Computed values

HgVO3 (space group P-1) by r²SCAN+rVV10 -> lattice thermal conductivity along the most conductive direction at room temperature (dispersion-corrected r2SCAN) 3.6 W m⁻¹ K⁻¹
HfS₂Br₂ (space group C2/m) by r²SCAN+D4 -> lattice thermal conductivity along the most conductive direction at room temperature (dispersion-corrected r2SCAN) 6.0 W m⁻¹ K⁻¹
W₇MoSe₁₆ (space group P6̄m2) by r²SCAN+D4 -> lattice thermal conductivity along the most conductive direction at room temperature (dispersion-corrected r2SCAN) 47.9 W m⁻¹ K⁻¹
Cs2Zr(BO3)2 (space group R-3m) by r2SCAN -> lattice thermal conductivity along the most conductive direction at room temperature (dispersion-corrected r2SCAN) 3.1 W m⁻¹ K⁻¹